First-principles data

At the HSE06+BSE level, CI3F3Si (C2/m) shows an electron–hole binding energy of the lowest direct excitonic state of 1.429 eV.
At the HSE level, Hf$_{2}$Nb$_{2}$WC$_{5}$ (R3m) (+1.6% biaxial strain in the (0001) plane, other dimensions held) shows a calculated energy band gap of 0.00 eV.
According to r²SCAN, CrAu$_{3}$ (Pm-3m) (+1% biaxial strain in the (001) plane) has a direction-averaged in-plane stress σ$_{ip}$ (positive for tension) of 0.996 GPa.
At the revTPSS level, Pb$_{3}$Ti$_{2}$SnO$_{9}$ (Cm) shows a calculated smallest direct gap of 2.683 eV.
According to WC, Ge$_{3}$O$_{4}$ (Pbam) (+3.38% shear strain between [100] and [010]) has a calculated energy band gap of 1.47 eV.
At the PET-MAD-S 1.6 (machine-learned potential) level, Hf$_{2}$S$_{2}$TeSe (Imm2) shows a volume per atom of 26.1 Å^3/atom.
According to DD-RSH-CAM, C6H12Se2 (P-1) has a calculated energy band gap of 4.40 eV.
According to HSE, InNbH$_{5}$ (Imma) has a calculated energy band gap of 0.00 eV.